Computed values

Within r²SCAN, Dy2Au2Sn [P42/mnm] is found to have a modulus of rigidity (G) of 38 GPa and an elastic modulus of 99 GPa.